Computed values

Crystal  Symmetry  Functional  Remark  Alloy formation enthalpy from the P-31m parent compounds SnSiTe<sub>3</sub> and SnGeTe<sub>3</sub> [meV/atom]
ordered SnSi<sub>0.5</sub>Ge<sub>0.5</sub>Te<sub>3</sub>  P31m  LDA  doubtful: it includes the strain energy of another functional's geometry  1.143